Computed values

YNiP2 (I-4m2), (100) surface, 5.7 Å film by hybrid DFT (HSE06) -> work function 3.80 eV
tetragonal Ti2TaNi2Al5(101) slab (No. 127), d_slab = 7.1 Å by AM05 -> work function 3.66 eV
Cr5Mn, slab model of the (100) surface, ~13 Å slab cut parallel to {100} of the cubic parent structure, with Mo occupying the outermost Cr sites by HSE12s -> work function 4.71 eV
Ni5Cu (P4/mmm), (101) surface, 4.8 Å film by DFT (r2SCAN) -> work function 4.56 eV
orthorhombic Ti3Ta(100) slab (No. 44), d_slab = 8.4 Å by DFT (r2SCAN) -> work function 3.45 eV
tetragonal Ag5Cu3(100) slab (No. 107), d_slab = 3.9 Å by DFT-PBEsol -> work function 4.61 eV
tetragonal MoPt4(100) slab (No. 87), d_slab = 9.3 Å by HISS -> work function 5.28 eV
tetragonal Y2HfN3(001) slab (No. 139), d_slab = 14.1 Å by r2SCAN+SOC -> work function 2.22 eV
MgHfAs2 (R-3m), (11-20) surface, 5.7 Å film by r2SCAN+D3(BJ) -> work function 4.35 eV
NbW2Ge2Si4 (I4mm), (110) surface, 9.2 Å film by hybrid DFT (HSE06) -> work function 4.24 eV
trigonal Ti6Al2O(0001) slab (No. 164), d_slab = 18.5 Å by GAM -> work function 4.40 eV
Ca4PtAu, (101) film, about 12 Å thick ({111} on the underlying cubic axes), with Sr for the outermost Ca by hybrid DFT (HSE06) -> work function 2.51 eV